First-principles data

Calculations on an O self-interstitial in As2 O6 Sr1 (space group P-31m, no. 162) with DD-RSH-CAM yield a (2+/+) CTL above the VBM of 2.26 eV, a (2+/+) CTL below the CBM of 5.35 eV, a (+/0) CTL above the VBM of 3.41 eV, a (+/0) CTL below the CBM of 4.20 eV, a (0/2-) CTL above the VBM of 5.96 eV and a (0/2-) CTL below the CBM of 1.65 eV.
With r²SCAN, we obtain for the (100) surface of Pt2CuIn (space group P4/mmm) (ending in PtCu over PtIn and, on the other side, ending in PtIn over PtCu) a mean specific surface energy of 1.67 J/m^2 and a directionally averaged mean tensile surface stress f of 2.1 N/m.
With HSE06, we obtain for a complex of a H interstitial defect and a missing Se atom in 2H-tungsten(IV) selenide a binding energy for (v_Se-H_i)⁺ formed from v_Se⁰ + H_i⁺ (energy cost of separating the pair) of 1.02 eV, a binding energy for (v_Se-H_i)⁰ formed from v_Se⁻ + H_i⁺ (energy cost of separating the pair) of 1.77 eV and a binding energy for (v_Se-H_i)⁻ formed from v_Se⁻ + H_i⁰ (energy cost of separating the pair) of 1.91 eV.
When CeO2 (Fm-3m) is measured, the electron affinity is 4 eV (from conduction band minimum versus vacuum). Calculations on the (110) face of ceria (ceric oxide) (space group Fm-3m, no. 225) (top layer half a layer of CeO2, then CeO2, from the bulk band edges) with r²SCAN yield an EA of 3.7 eV.
With r²SCAN with HSE06 band edges, we obtain for F incorporated on the O sublattice in Ba1 O6 Pd1 Te1 (space group P312, no. 149) a ZPL position for hole capture by a center of charge 0 of 1.82 eV, a Franck-Condon shift dFC for capture of a hole by a center of charge 0 of 0.96 eV, a mean energy of the phonons coupled to hole capture by a centre of charge 0 of 36 meV, a Huang–Rhys factor (lower bound) for hole capture in the 0 charge state of 26.5, a classical barrier for nonradiative hole capture in charge state 0 of 0.19 eV and an emission peak energy for radiative hole capture in charge state 0 of 0.86 eV.
Calculations on v_Hf-mediated Mg_Hf diffusion in polar orthorhombic hafnium(IV) oxide (net charge -6) with RPA+ on HSE06's orbitals (remark: The guest and the vacancy have formal charges of one sign, so they may repel, and be kept together only by the definition; this method missed its lab check) yield a ΔEm ([0 0 1] direction) of 2.44 eV.
Calculations on O vacancy in Ba3(BO3)P (space group P63/mmc) with DD-RSH-CAM (remark: further charges may be stable) yield a (2+/+) CTL above the VBM of 0.63 eV, a (2+/+) CTL below the CBM of 2.25 eV, a (+/0) CTL above the VBM of 1.31 eV and a (+/0) CTL below the CBM of 1.57 eV.
Calculations on Mg incorporated on the Cu sublattice in Cu1 K1 S1 (space group Pnma, no. 62) with DD-RSH-CAM yield a (+/0) CTL above the VBM of 3.05 eV, a (+/0) CTL below the CBM of 1.61 eV, a (0/-) CTL above the VBM of 4.35 eV and a (0/-) CTL below the CBM of 0.31 eV.
With r²SCAN, we obtain for the dilute limit of Co doping in C16 copper dialuminide (remark: it replaces Cu) a solution energy referenced to the solute chemical potential at saturation of 0.74 eV and a solute relaxation volume of -3.4 Å³ per solute atom.
Calculations on the (301) surface of Ag8In (space group I4/mmm) (ending in Ag8In over Ag8In) with r²SCAN yield a half the trace of the surface stress tensor (tensile positive) of 1.3 N/m.
Calculations on P incorporated on the Se sublattice in Rb2 Se2 (space group P-62m, no. 189) (2e Wyckoff site, (x, y, z) = (0, 0, 0.3)) with r²SCAN+rVV10 with HSE06 band edges yield a N_unpaired (q = 0) of 1 and a N_unpaired (q = -1) of 0.00.
Calculations on the (001) face of La3 O7 Sb1 (space group Cmcm, no. 63) (top layer La2O3, then 2 O, from the bulk band edges) with r²SCAN yield an E_vac − E_VBM of 4.3 eV.
With r²SCAN with HSE06 band edges, we obtain for Cl on O's site in AgI3O8 (space group Pnc2) (site 4c at 0.08 0.25 0.41) a zero-phonon transition energy for electron capture by the q = 0 defect of 1.91 eV, a reorganization energy for electron capture by the q = 0 defect of 0.84 eV, an avg. phonon energy (e⁻ capture at q = 0) of 46 meV, a classical barrier for nonradiative electron capture in the 0 charge state of 0.34 eV, an emission maximum assuming radiative electron capture by a center of charge 0 of 1.07 eV and a luminescence band width at 300 K for capture of an electron by the defect with charge 0 of 0.55 eV.
With r²SCAN+U+rVV10, we obtain for TlWOCl4 (space group C2/m) an electron affinity (EA) of a single layer of 5.91 eV, a monolayer thickness t (top to bottom atomic plane) of 3.36 angstrom, an interlayer distance in the bulk crystal of 5.73 angstrom and a shortest interlayer contact distance d_min of 3.47 angstrom.
Calculations on a missing O atom in γ-tellurium(IV) oxide (4a position with (x, y, z) = (0.23, 0.36, 0.54)) with HSE06 (remark: further charges may be stable) yield a (2+/0) CTL above the VBM of 2.02 eV and a (2+/0) CTL below the CBM of 2.23 eV.
Calculations on a missing Zn atom in P2 S8 Zn3 (space group P-4n2, no. 118) (2a (0, 0, 0), allowed μi giving the lowest defect ΔHf) with r²SCAN with HSE06 band edges (remark: further charges may be stable) yield a formation energy at the VBM for charge state 0 of 1.88 eV, a formation energy at the VBM for charge state -1 of 2.39 eV and a formation energy at the VBM for charge state -2 of 3.45 eV.